Al3Ag3Co2 (P4/mmm, No. 123); DFT-HSE06; magnetic moment per atom 0.35 μB/atom
CuCo3LuC (P6/mmm, No. 191), +1.6% axial strain along [0001] at fixed cross-section; DFT-r2SCAN; density of states within about 0.4 eV of the Fermi energy 0.872 states/eV per atom; strain energy E_s 3.177 meV per atom; σ (uniaxial, tension positive) 5.611 GPa